- TaZr₇C₄N₄ (Pm): HSE06 hybrid DFT density of states within about 0.4 eV of the Fermi level 0.240 states/eV per atom
- Pt₅Ta (C2/m): r2SCAN+SOC calculated band gap 0.00 eV